Relaxed structures from a DFT study of Cd on B's site at the As core of the 30° Shockley partial in BAs (F-43m)

They can include metastable forms and reference structures, such as a clean host or a free molecule. Learned potentials proposed many of the starting structures, and made any amorphous part.

The defect in the dipole's cell (As288B287Cd, charge -1), relaxed in r2SCAN:
576
Lattice="18.0959 -16.6167 0.8433 17.1672 16.6167 -0.6945 0 0 13.5337" pbc="T T T"
As 10.554 7.953 -0.264
B 12.529 8.638 -0.167
B 24.26 8.629 -0.216
B 14.584 3.109 -0.061
As 14.531 5.18 -0.115
As 20.398 5.176 -0.094
B 16.485 5.865 -0.093
B 22.337 5.872 -0.139
As 16.463 7.934 -0.105
As 22.318 7.932 -0.15
B 18.416 8.616 -0.101
As 12.545 10.721 -0.146
As 18.417 10.683 -0.078
B 14.521 11.398 -0.084
B 20.364 11.36 -0.1
As 20.386 13.419 -0.05
B 12.855 0.336 0.041
As 18.509 2.414 -0.021
B 20.444 3.11 -0.047
As 14.568 13.473 -0.014
B 16.542 14.165 0.01
As 10.986 -0.385 0.097
B 18.595 0.344 0.064
B 10.958 -2.482 0.229
B 22.653 -2.403 0.224
As 9.077 -3.342 0.347
As 24.709 -5.845 0.381
B 9.068 -5.348 0.368
As 26.686 -3.013 0.422
As 7.094 -5.947 0.489
B 26.682 -5.123 0.472
B 5.153 -2.547 0.55
As 5.153 -0.498 0.582
B 28.705 -2.372 0.776
B 3.323 0.325 0.793
As 34.764 -0.357 0.976
B 32.85 0.351 1.023
As 3.569 2.418 1.023
B 5.569 3.162 1.11
As 5.588 5.229 1.149
As 28.85 -0.294 1.158
B 29.114 3.183 1.296
As 29.14 5.23 1.322
B 7.59 5.877 1.324
B 25.253 5.908 1.441
As 25.241 7.954 1.446
B 9.571 8.675 1.392
As 9.653 2.362 1.506
As 27.18 2.521 1.487
As 11.571 5.181 1.498
As 23.322 5.192 1.539
As 13.519 7.95 1.541
As 8.316 -0.67 1.574
As 21.434 2.422 1.645
B 11.609 3.097 1.56
B 23.359 3.127 1.582
As 17.47 5.175 1.61
B 13.534 5.871 1.557
B 19.417 5.864 1.599
As 19.396 7.93 1.587
B 15.483 8.631 1.583
B 21.344 8.619 1.555
As 15.493 10.706 1.609
As 21.342 10.681 1.573
B 17.455 11.389 1.626
B 10.026 0.294 1.748
B 21.532 0.351 1.728
As 15.577 2.414 1.659
B 17.52 3.105 1.658
As 17.497 13.464 1.69
B 19.459 14.149 1.68
As 13.76 -0.359 1.792
As 19.601 -0.346 1.759
As 25.395 -0.293 1.752
B 15.686 0.342 1.766
As 15.792 -14.174 1.859
B 17.751 -13.476 1.853
As 17.8 -11.404 1.912
B 19.763 -10.712 1.933
B 15.867 -7.945 1.945
As 15.852 -5.877 1.93
B 17.797 -5.183 1.921
As 11.918 -3.146 1.934
As 17.753 -3.112 1.87
B 13.843 -2.433 1.877
B 19.696 -2.417 1.869
B 13.915 -10.7 1.958
As 13.921 -8.638 1.973
As 19.78 -8.636 1.954
B 21.742 -7.939 1.997
As 21.735 -5.864 1.976
B 11.949 -5.215 1.98
B 23.699 -5.167 2.038
As 23.665 -3.088 1.966
B 8.122 -2.631 2.016
B 25.618 -2.354 2.022
As 25.698 -8.646 2.141
B 10.027 -7.989 2.072
As 10.02 -5.943 2.071
As 27.679 -5.845 2.208
B 6.122 -5.244 2.208
As 6.134 -3.183 2.235
B 27.165 0.569 2.174
B 29.665 -5.187 2.378
As 29.705 -3.109 2.452
B 31.708 -2.439 2.529
As 2.388 -0.37 2.509
B 0.467 0.341 2.553
Cd 6.394 0.382 2.552
As 31.898 -0.354 2.699
B 30.023 0.349 2.778
As 30.08 2.451 2.929
As 6.617 2.746 2.881
B 28.17 5.918 3.034
B 8.641 3.146 3.109
B 26.207 3.285 3.138
As 8.633 5.214 3.067
As 26.208 5.287 3.13
As 10.573 7.986 3.121
B 10.586 5.908 3.156
B 22.344 5.872 3.243
As 22.322 7.934 3.234
B 24.268 8.624 3.167
B 12.54 8.658 3.219
As 12.549 10.736 3.242
As 12.619 2.405 3.304
As 24.325 2.458 3.278
B 14.573 3.104 3.327
B 20.451 3.108 3.335
As 14.525 5.177 3.271
As 20.403 5.176 3.289
B 16.481 5.864 3.292
As 16.462 7.934 3.279
B 18.416 8.619 3.283
As 18.42 10.686 3.307
B 14.523 11.406 3.305
B 20.37 11.366 3.288
As 20.395 13.43 3.349
B 18.616 0.344 3.444
B 24.36 0.369 3.391
As 18.516 2.415 3.361
As 14.564 13.479 3.377
B 16.536 14.168 3.402
As 18.707 -14.182 3.533
B 16.764 -2.422 3.549
As 10.825 -0.396 3.536
As 16.685 -0.35 3.463
As 22.476 -0.335 3.458
B 12.751 0.334 3.476
B 14.848 -13.466 3.577
B 20.685 -13.486 3.561
As 14.882 -11.398 3.629
As 20.738 -11.407 3.625
B 16.832 -10.707 3.613
As 16.844 -8.636 3.633
B 18.797 -7.944 3.64
As 18.784 -5.873 3.624
B 14.871 -5.19 3.621
B 20.737 -5.179 3.647
As 14.829 -3.121 3.572
As 20.693 -3.109 3.588
B 10.932 -2.463 3.631
B 22.64 -2.403 3.611
B 22.71 -10.708 3.694
As 11.007 -8.657 3.74
As 22.731 -8.627 3.707
B 12.947 -7.953 3.676
As 12.933 -5.892 3.662
B 24.708 -7.942 3.801
As 24.712 -5.848 3.764
B 9.032 -5.246 3.779
As 9.019 -3.181 3.762
As 26.701 -3.027 3.8
As 7.09 -5.936 3.875
B 26.689 -5.131 3.854
B 5.167 -2.519 4.033
B 27.226 0.565 3.997
B 28.734 -2.389 4.138
B 3.309 0.342 4.261
As 5.129 -0.488 4.396
As 34.742 -0.354 4.39
As 28.982 -0.318 4.417
B 32.821 0.35 4.434
As 3.562 2.436 4.406
B 5.546 3.217 4.534
B 29.134 3.19 4.646
As 5.58 5.259 4.593
As 27.213 2.512 4.716
As 29.147 5.234 4.694
B 7.59 5.881 4.714
As 25.241 7.957 4.848
B 9.57 8.678 4.78
As 9.624 2.38 4.889
As 11.565 5.179 4.883
As 23.32 5.194 4.931
B 13.531 5.868 4.945
B 25.251 5.911 4.853
As 13.518 7.947 4.925
B 21.341 8.613 4.94
As 25.523 -0.278 5.012
As 15.579 2.413 5.039
As 21.43 2.422 5.037
B 11.598 3.091 4.952
B 17.521 3.105 5.039
B 23.354 3.129 4.973
As 17.471 5.174 4.992
B 19.417 5.862 4.981
As 19.394 7.928 4.97
B 15.483 8.629 4.968
As 15.494 10.703 4.993
As 21.337 10.672 4.961
B 17.456 11.388 5.011
B 15.692 0.342 5.136
B 21.513 0.35 5.136
As 17.492 13.462 5.075
B 19.444 14.162 5.066
As 15.784 -14.175 5.249
B 17.746 -13.476 5.241
As 13.77 -0.36 5.159
As 19.59 -0.347 5.162
B 9.774 0.31 5.215
As 17.798 -11.403 5.296
B 13.92 -10.697 5.337
B 19.761 -10.709 5.317
As 19.78 -8.633 5.337
B 15.868 -7.944 5.328
As 15.852 -5.877 5.314
B 17.797 -5.183 5.306
As 11.919 -3.147 5.313
As 17.752 -3.113 5.255
As 23.679 -3.077 5.344
B 13.844 -2.433 5.255
B 19.693 -2.418 5.256
As 13.924 -8.637 5.356
B 10.027 -7.987 5.444
B 21.743 -7.935 5.384
As 10.02 -5.94 5.437
As 21.739 -5.859 5.359
B 11.95 -5.215 5.359
B 23.706 -5.16 5.419
B 25.644 -2.342 5.386
As 25.699 -8.642 5.532
B 8.03 -2.563 5.522
As 27.676 -5.842 5.598
B 6.118 -5.281 5.605
As 6.111 -3.239 5.66
B 29.659 -5.18 5.768
As 29.692 -3.098 5.849
B 31.688 -2.431 5.922
As 7.997 -0.554 5.892
As 2.332 -0.354 5.912
B 6.174 0.323 5.959
B 0.441 0.354 5.955
As 31.799 -0.34 6.115
B 29.851 0.382 6.2
As 6.511 2.405 6.194
As 30.03 2.463 6.318
B 28.177 5.904 6.413
B 8.562 3.036 6.491
B 26.269 3.113 6.509
As 8.572 5.148 6.452
As 26.244 5.194 6.505
B 10.553 5.858 6.54
As 10.553 7.956 6.504
B 22.337 5.872 6.628
As 22.319 7.931 6.618
B 12.528 8.639 6.601
B 24.262 8.625 6.553
As 12.544 10.722 6.622
B 24.511 0.381 6.738
As 12.63 2.407 6.682
As 18.509 2.414 6.745
As 24.348 2.44 6.652
B 14.579 3.107 6.709
B 20.444 3.109 6.719
As 14.529 5.179 6.654
As 20.398 5.176 6.673
B 16.484 5.866 6.676
As 16.465 7.938 6.664
B 18.42 8.623 6.668
As 18.424 10.694 6.692
B 14.519 11.399 6.685
B 20.376 11.38 6.671
As 20.396 13.454 6.73
As 16.667 -0.351 6.848
As 22.559 -0.335 6.818
B 12.793 0.333 6.829
B 18.595 0.343 6.83
As 14.564 13.473 6.755
B 16.534 14.167 6.782
As 18.704 -14.172 6.919
B 20.684 -13.471 6.943
B 16.759 -2.423 6.932
As 10.891 -0.384 6.893
B 14.824 -13.472 6.965
As 14.873 -11.401 7.014
As 20.734 -11.394 7.013
B 16.827 -10.71 6.997
As 16.843 -8.638 7.016
B 18.797 -7.945 7.024
As 12.928 -5.894 7.045
As 18.787 -5.872 7.006
B 14.867 -5.191 7.004
B 20.741 -5.176 7.031
As 14.824 -3.122 6.955
As 20.701 -3.104 6.969
B 10.936 -2.472 7.005
B 22.654 -2.404 6.99
B 22.7 -10.674 7.099
As 11.002 -8.658 7.12
As 22.725 -8.608 7.106
B 12.944 -7.957 7.058
As 9.047 -3.282 7.141
B 24.706 -7.936 7.189
As 24.71 -5.843 7.152
B 9.053 -5.306 7.154
B 26.682 -5.122 7.242
As 26.686 -3.012 7.191
As 7.094 -5.952 7.262
B 5.173 -2.479 7.387
B 28.704 -2.372 7.544
As 5.216 -0.373 7.592
B 3.323 0.351 7.621
As 34.736 -0.354 7.763
B 32.831 0.354 7.802
As 3.541 2.438 7.793
As 28.846 -0.294 7.924
B 5.548 3.121 7.879
As 5.59 5.203 7.944
B 29.113 3.181 8.062
As 29.141 5.227 8.086
B 7.58 5.862 8.098
B 25.255 5.903 8.206
As 25.245 7.946 8.211
B 9.565 8.666 8.161
As 9.645 2.364 8.268
As 27.18 2.52 8.253
B 11.607 3.091 8.33
B 23.36 3.126 8.348
As 11.564 5.172 8.265
As 23.323 5.189 8.305
B 13.529 5.867 8.326
As 13.516 7.946 8.309
B 21.343 8.616 8.322
As 21.341 10.678 8.341
As 15.577 2.413 8.425
As 21.435 2.421 8.411
B 17.521 3.105 8.424
As 17.471 5.174 8.376
B 19.418 5.863 8.365
As 19.396 7.93 8.354
B 15.481 8.63 8.351
As 15.492 10.705 8.377
B 17.455 11.392 8.394
As 8.085 -0.567 8.51
As 19.604 -0.346 8.523
As 25.394 -0.293 8.52
B 15.68 0.341 8.527
B 21.534 0.351 8.493
As 17.491 13.467 8.459
B 19.449 14.161 8.45
As 15.786 -14.172 8.629
B 17.745 -13.47 8.623
As 17.755 -3.113 8.634
B 13.84 -2.434 8.641
B 19.697 -2.416 8.634
As 13.75 -0.361 8.553
B 9.901 0.308 8.56
As 17.795 -11.399 8.682
B 13.915 -10.701 8.724
B 19.757 -10.707 8.704
As 13.922 -8.64 8.738
As 19.778 -8.631 8.724
B 15.867 -7.946 8.71
As 15.853 -5.879 8.695
As 21.733 -5.857 8.749
B 11.949 -5.216 8.745
B 17.798 -5.183 8.687
As 11.914 -3.147 8.699
As 23.665 -3.087 8.734
B 10.028 -7.99 8.834
B 21.738 -7.928 8.775
As 10.021 -5.942 8.834
B 23.698 -5.165 8.807
B 8.069 -2.578 8.83
B 25.617 -2.354 8.79
As 25.694 -8.654 8.914
B 27.162 0.57 8.941
As 27.675 -5.851 8.978
B 6.121 -5.268 8.976
As 6.129 -3.216 9.015
B 29.661 -5.191 9.146
As 29.7 -3.112 9.22
B 6.343 0.312 9.211
B 31.7 -2.44 9.297
As 2.368 -0.359 9.29
B 0.448 0.35 9.332
As 31.88 -0.354 9.47
B 30.011 0.349 9.548
As 6.552 2.385 9.561
As 30.077 2.452 9.697
As 8.577 5.139 9.832
B 28.172 5.913 9.797
B 8.579 3.026 9.869
B 26.207 3.283 9.905
As 26.209 5.285 9.896
B 10.554 5.854 9.922
As 10.552 7.953 9.888
B 24.271 8.61 9.929
As 24.325 2.457 10.045
As 14.525 5.176 10.037
B 22.344 5.869 10.009
As 16.464 7.936 10.046
As 22.323 7.928 9.999
B 12.526 8.638 9.986
B 18.42 8.623 10.049
As 12.54 10.724 10.008
As 12.622 2.401 10.068
As 18.517 2.414 10.126
B 14.575 3.103 10.092
B 20.452 3.107 10.101
As 20.404 5.174 10.055
B 16.482 5.864 10.058
As 18.426 10.695 10.073
B 14.516 11.399 10.071
B 20.381 11.381 10.052
As 14.557 13.474 10.143
As 20.413 13.455 10.108
As 16.692 -0.351 10.221
As 22.474 -0.334 10.225
B 12.752 0.329 10.231
B 18.62 0.344 10.205
B 24.358 0.369 10.158
B 16.528 14.167 10.167
As 18.698 -14.175 10.304
B 14.844 -13.463 10.346
B 20.677 -13.477 10.335
As 14.833 -3.124 10.334
B 16.767 -2.422 10.312
As 10.822 -0.397 10.297
As 14.879 -11.396 10.397
As 20.732 -11.403 10.397
B 16.828 -10.704 10.381
As 16.842 -8.634 10.401
B 12.948 -7.956 10.44
B 18.795 -7.942 10.408
As 12.936 -5.895 10.425
As 18.783 -5.871 10.391
B 14.873 -5.192 10.384
B 20.734 -5.172 10.416
As 20.691 -3.105 10.355
B 10.931 -2.467 10.392
B 22.639 -2.402 10.378
B 22.709 -10.718 10.465
As 11.01 -8.663 10.5
As 22.73 -8.632 10.478
As 24.711 -5.85 10.533
B 9.036 -5.259 10.537
As 9.021 -3.195 10.53
B 24.706 -7.946 10.571
As 7.096 -5.956 10.636
B 26.686 -5.134 10.622
As 26.699 -3.029 10.568
B 5.207 -2.491 10.749
B 27.222 0.565 10.766
B 28.731 -2.391 10.906
As 5.353 -0.399 10.87
B 3.411 0.334 10.965
As 34.72 -0.354 11.151
As 28.976 -0.318 11.187
B 32.806 0.352 11.199
As 3.562 2.424 11.167
B 5.564 3.1 11.257
As 5.598 5.189 11.321
B 29.132 3.191 11.414
As 27.211 2.512 11.484
As 29.146 5.234 11.461
B 7.583 5.855 11.478
B 9.565 8.665 11.546
As 11.56 5.165 11.649
B 25.252 5.909 11.62
As 25.242 7.953 11.615
As 9.627 2.348 11.658
B 11.599 3.081 11.715
B 23.354 3.128 11.74
As 23.319 5.193 11.698
B 13.527 5.862 11.709
B 19.418 5.861 11.746
As 13.515 7.941 11.691
As 19.394 7.926 11.735
B 15.481 8.626 11.733
B 21.341 8.61 11.703
As 21.337 10.667 11.723
As 25.52 -0.278 11.779
As 15.584 2.413 11.804
As 21.43 2.422 11.804
B 17.524 3.106 11.805
As 17.472 5.174 11.758
As 15.493 10.701 11.758
B 17.455 11.387 11.775
As 17.495 13.461 11.834
B 19.45 14.156 11.823
As 13.797 -0.361 11.907
As 19.589 -0.346 11.928
B 15.709 0.342 11.89
B 21.512 0.351 11.903
As 15.78 -14.173 12.017
B 17.743 -13.472 12.011
As 17.751 -3.112 12.022
B 13.853 -2.435 12.016
B 19.692 -2.416 12.023
B 9.831 0.288 11.986
As 17.794 -11.4 12.064
B 13.918 -10.696 12.105
B 19.757 -10.709 12.086
As 13.923 -8.636 12.123
As 19.778 -8.632 12.105
B 15.867 -7.943 12.096
B 21.741 -7.931 12.146
As 15.851 -5.876 12.081
As 21.737 -5.855 12.124
B 11.955 -5.222 12.12
B 17.796 -5.182 12.073
As 11.93 -3.154 12.072
As 23.678 -3.076 12.111
B 10.032 -8.002 12.202
As 10.03 -5.962 12.191
B 23.704 -5.159 12.185
B 25.642 -2.341 12.153
As 25.694 -8.659 12.295
B 6.12 -5.291 12.348
B 8.055 -2.607 12.277
As 27.673 -5.85 12.364
As 6.121 -3.256 12.389
B 29.656 -5.186 12.535
As 29.69 -3.101 12.615
As 8.072 -0.598 12.64
As 2.366 -0.36 12.628
B 6.247 0.294 12.59
B 31.686 -2.433 12.689
B 0.461 0.35 12.674
As 31.797 -0.342 12.882
B 29.849 0.383 12.968
As 6.534 2.373 12.965
As 30.03 2.464 13.086
As 8.575 5.137 13.218
B 28.176 5.904 13.182
B 8.573 3.022 13.258
B 26.268 3.114 13.278
As 26.243 5.196 13.274
B 10.554 5.854 13.305
As 12.639 2.406 13.446
As 24.347 2.44 13.42
B 24.509 0.382 13.506
As 16.668 -0.351 13.615
As 22.557 -0.335 13.586
As 18.711 -14.178 13.679
B 14.824 -13.472 13.733
B 20.695 -13.484 13.715
As 14.825 -3.121 13.722
As 20.699 -3.103 13.736
B 16.759 -2.422 13.699
As 14.872 -11.4 13.782
As 20.738 -11.404 13.774
B 16.827 -10.709 13.766
B 22.706 -10.695 13.829
As 16.842 -8.637 13.784
As 22.729 -8.621 13.849
B 12.944 -7.957 13.826
B 18.796 -7.944 13.791
As 12.928 -5.894 13.813
As 18.786 -5.871 13.774
B 14.867 -5.191 13.771
B 20.74 -5.176 13.797
As 11.002 -8.658 13.888
B 24.706 -7.94 13.949
